Computed values

crystal & symmetry & case & method & result \\
\hline
TaNbVN3 & P3m1 & O substituting for N (next to 3 Nb and 3 V), 16.7% O & PBE & D(E) averaged from about 0.4 eV below to about 0.4 eV above E$_F$ 0.275 states/eV per atom; near-E$_F$ spin polarization 32.24 %; total spin moment per cell 0.632 Bohr magnetons; highest spin moment of any atom 0.548 Bohr magnetons \\
In$_5$PAs$_2$Sb$_2$(11$\bar{2}$0) slab & R3m, rhombohedral & 8.9 Å film & LDA & computed E$_{gap}$ 0.71 eV \\